DFT results

[GGA-PBEsol] polar orthorhombic (Pca21) Hf0.5Zr0.5O2 with Gd on 6.25% of the cation sites and compensating vacancies on 1.56% of the O sites, (001) film at +2% biaxial strain, one quasi-random Hf15Zr15Gd2O63 cell (remark: not checked against measurements): average clamped static dielectric constant = 26.9, through-thickness static dielectric constant at fixed strain = 27.8, mean optical dielectric constant = 5.25, εaa(0) at fixed strain, a being the long axis = 22.7, εb at fixed strain (static) = 30.3, clamped static relative permittivity along the polar axis c = 27.8
[r2SCAN+rVV10 with PBEsol's Born charges and ε∞] perovskite (BaTiO3)_8 containing 6 substitutional Zr at Ti positions, one SQS supercell relaxed to zero stress, P4mm symmetry, apc ≤ bpc ≤ cpc, monodomain, fixed-strain response at T = 0 K (remark: this method missed its lab check; the cell is polar, so this may be a frozen ferroelectric's response; its symmetry isn't settled): Tr(ε_static)/3 = 85.8, total (electronic + ionic) dielectric constant along a = 108, total (electronic + ionic) dielectric constant along b = 108, static dielectric constant along c = 40.7
[LDA] tetragonal ZrO2 (P42/nmc) with cation sites 6.25% occupied by Ge and O sites 3.12% vacant, uncompensated, σ = 0, single SQS configuration, Zr30Ge2O62 (remark: the same calculation in r2SCAN+rVV10 missed its lab check): average clamped static dielectric constant = 37.1, smallest principal component of the clamped static dielectric tensor = 22.0, intermediate principal static κ at fixed strain = 40.6, maximum principal static dielectric constant, strain-clamped = 48.6
[r2SCAN+rVV10 with PBEsol's Born charges and ε∞] SrTiO3 perovskite (2 Ta_Ti + 1 Sr vacancy per 4 f.u.), most stable configuration found, fully relaxed, C2 symmetry, pseudocubic a ≤ b ≤ c, clamped single-domain values at 0 K (remark: this method missed its lab check; a very soft mode makes the permittivity uncertain along one axis; the cell is polar, so this may be a frozen ferroelectric's response; its symmetry isn't settled; omits the quantum motion that keeps real SrTiO3 non-polar): Tr(ε_static)/3 = 261, total (electronic + ionic) dielectric constant along a = 382, total (electronic + ionic) dielectric constant along b = 184, static dielectric constant along c = 216